Calculated properties

crystal & symmetry & system & method & remark & result \\
\hline
w-aluminium nitride & - & Be$_\text{Al}$-Ga$_\text{Al}$ complex & DFT (r2SCAN) & - & lowest energy found relative to the nearest pair (charge -1, 4.37 Å apart) 0.02 eV \\
monoclinic gallia & - & Al$_\text{Ga}$-N$_\text{O}$ complex & DFT (r2SCAN) & - & lowest energy found relative to the nearest pair (charge -1, 3.64 Å apart) -0.20 eV \\
rutile stannic oxide & - & N$_\text{O}$-Ta$_\text{Sn}$ complex & DFT (r2SCAN) & - & lowest energy found relative to the nearest pair (charge 0, 3.61 Å apart) 0.46 eV; lowest energy found relative to the nearest pair (charge 0, 3.81 Å apart) 0.33 eV; lowest energy found relative to the nearest pair (charge 0, 4.26 Å apart) 0.46 eV; lowest energy found relative to the nearest pair (charge 0, 4.67 Å apart) 0.40 eV; lowest energy found relative to the nearest pair (charge 0, 4.83 Å apart) 0.47 eV \\
m-hafnium dioxide & - & Ba$_\text{Hf}$-W$_\text{Hf}$ complex & DFT (r2SCAN) & - & lowest energy found relative to the nearest pair (charge 0, 4.54 Å apart) 0.84 eV \\
zinc-blende Si$_{0.5}$Ge$_{0.5}$ & - & B$_\text{Si}$-Sn$_\text{Ge}$ complex, alloy with ordered site occupancy & DFT (r2SCAN) & B_Si–Sn_Ge(-1) can rearrange into a lower defect & lowest energy found relative to the nearest pair (charge -1, 4.6 Å apart) 0.17 eV \\
wurtzite gallium(III) nitride & P6$_{3}$mc, No. 186 & As$_\text{N}$-v$_\text{N}$ complex & DFT (r2SCAN) & - & lowest energy found relative to the nearest pair (charge +3, 4.5 Å apart) 0.53 eV \\
baddeleyite (zirconium oxide) & - & Ga$_\text{Zr}$-Sc$_\text{Zr}$ complex & DFT (r2SCAN) & - & lowest energy found relative to the nearest pair (charge -2, 4.56 Å apart) 0.01 eV \\
4H-carborundum & - & B$_\text{Si}$-S$_\text{C}$ complex & DFT (r2SCAN) & - & lowest energy found relative to the nearest pair (charge +1, 3.61 Å apart) 1.41 eV \\
zinc-blende indium(III) phosphide & F$\bar{4}$3m, No. 216 & Cd$_\text{In}$-Mg$_\text{In}$ complex & DFT (r2SCAN) & - & lowest energy found relative to the nearest pair (charge -2, 5.91 Å apart) -0.10 eV \\
zinc-blende gallium(III) arsenide & - & Te$_\text{As}$-Te$_\text{As}$ complex & DFT (r2SCAN) & - & lowest energy found relative to the nearest pair (charge +2, 5.67 Å apart) -0.08 eV \\
elemental silicon-I & - & Sb$_\text{Si}$-Sb$_\text{Si}$ complex & DFT (r2SCAN) & - & lowest energy found relative to the nearest pair (charge +2, 3.85 Å apart) -0.20 eV; lowest energy found relative to the nearest pair (charge +2, 4.52 Å apart) -0.28 eV; lowest energy found relative to the nearest pair (charge +2, 5.45 Å apart) -0.30 eV \\
wurtzite zinc(II) oxide & P6$_{3}$mc, No. 186 & Li$_\text{Zn}$-Na$_\text{Zn}$ complex & DFT (r2SCAN) & - & lowest energy found relative to the nearest pair (charge -2, 4.56 Å apart) -0.21 eV \\